DFT results

We ran PET-MAD-S 1.6+D3(BJ) (machine-learned potential) on SrOBr (space group C2/m) (at 1.5 GPa) and found that its volume per atom is 22.4 Å³ per atom.

We ran PET-OMat-S (machine-learned potential) on W6Ge2P (space group P-62m) and found that its G_H is 79.20 GPa, its Hill-averaged Young's modulus is 214.8 GPa, its elastic modulus C11 is 346.2 GPa, its elastic modulus C12 is 213.0 GPa, its elastic modulus C13 is 195.0 GPa and its elastic modulus C33 is 338.1 GPa.